DFT results

Task: estimate the ωB97X-D3(BJ) result for gaseous TiF4(CO)⁻ (doublet, anion of: carbonyltetrafluorotitanium).
Answer: center-to-ligand d_min(Ti–F) 1.872 Å, maximum centre-to-ligand Ti–F distance 1.888 Å, Ti–C interatomic distance 2.745 Å, smallest C–Ti–F bond angle 74 deg, maximum C-Ti-F angle 172 deg and F-Ti-F bond angle (min.) 100 deg

Task: estimate the ωB97X-D3(BJ) result for gaseous TiF4(CO) (name: carbonyltetrafluorotitanium).
Answer: center-to-ligand d_min(Ti–F) 1.743 Å, maximum centre-to-ligand Ti–F distance 1.754 Å, Ti–C interatomic distance 2.756 Å, smallest C–Ti–F bond angle 76 deg, maximum C-Ti-F angle 180 deg and F-Ti-F bond angle (min.) 104 deg

Task: estimate the ωB97X-D3(BJ) result for gaseous TiF4(thf)⁻ (doublet, anion of: tetrafluoro(tetrahydrofuran)titanium).
Answer: center-to-ligand d_min(Ti–F) 1.876 Å, maximum centre-to-ligand Ti–F distance 1.903 Å, Ti–O interatomic distance 2.445 Å, F-Ti-F bond angle (min.) 97 deg, largest F–Ti–F bond angle 135 deg and smallest F–Ti–O bond angle 79 deg

Task: estimate the ωB97X-D3(BJ) result for gaseous TiF3(NH3)⁻ (singlet, in loosely held pieces, anion of: amminetrifluorotitanium) (remark: a ground state's spin is unsure).
Answer: shortest Ti–F interatomic distance 1.850 Å and Ti–N interatomic distance 3.670 Å